## Nb in place of Hf at the 180° domain wall on (100) in polar orthorhombic (Pca21) HfO2, with the tetragonal pattern reversed and the polar layers in register, charge +1, defect at (0, 0, 0) of the non-polar parent's cell, one defect per 51 Å² of wall, wall moving with oxygen crossing the cation plane
PBEsol on r²SCAN+rVV10 geometries results
remark: not checked against measurements
barrier for the same area of wall without the defect: 0.103 eV

## N-doped tetragonal PbTiO3 (N on the O site at a head-to-tail 90° (101) domain wall), -1 charge state, defect on the (0.5, 0, 0.5) site of the nonpolar parent phase's unit cell, one defect for every 89 Å² of wall
r²SCAN on r²SCAN+rVV10 geometries results
remark: not checked against measurements; a lower bound
barrier for the same area of wall without the defect: 0.047 eV

## a vacancy of O at the 180° domain wall on (010) in polar orthorhombic (Pca21) Hf0.5Zr0.5O2, with the tetragonal pattern kept and the polar layers in register, cations ordered in planes that alternate along c, at -1% biaxial strain across the polar axis, charge 0, defect at (0.25, 0.75, 0.25) of the non-polar parent's cell, 3-fold O site, one defect per 53 Å² of wall, wall moving with oxygen staying in its cation tetrahedron
r²SCAN+rVV10 results
remark: not checked against measurements
barrier for the same area of wall without the defect: 0.097 eV